Computed values

orthorhombic Ba2Ta2O7 [Cmcm], temperature: 1600
functional: PET-MAD corrected by r2SCAN, by classical dynamics at 300 K
linear CTE at 300 K (MD, DFT-corrected potential): 11.8 ppm/°C

orthorhombic SnVO4 [Cmmm]
functional: PET-OMat corrected by r2SCAN, by classical dynamics at 300 K
linear CTE at 300 K (MD, DFT-corrected potential): 7.2 ppm/°C